According to r²SCAN+rVV10, dicobalt carbide [Pnnm] (+1.2% axial strain in the [100] direction) has a DOS near E_F (about ±0.2 eV) of 0.909 states/eV per atom, an elastic strain energy of 0.894 meV atom⁻¹ and a stress along the uniaxial loading direction (positive for tension) of 2.811 GPa.

At the DFT-HSE06 level, ZnMg3Si2O8 [Cm] (+3% axial strain in the [001] direction) shows a calculated minimum vertical band gap of 5.551 eV, an elastic strain energy of 7.181 meV atom⁻¹ and a stress along the uniaxial loading direction (positive for tension) of 8.614 GPa.

At the PET-MAD-S 1.6 (machine-learned potential) level, CuLaMgP2 [P3m1] shows a G_VRH of 42.74 GPa, a Young's modulus E in the Hill approximation of 107.5 GPa, an elastic stiffness constant C11 of 139.7 GPa, an elastic stiffness constant C12 of 39.69 GPa, an elastic stiffness constant C13 of 48.36 GPa and an elastic stiffness constant C33 of 114.8 GPa.

According to MN12-L, K4H3F [I4/mmm] has a calculated minimum vertical band gap of 3.434 eV.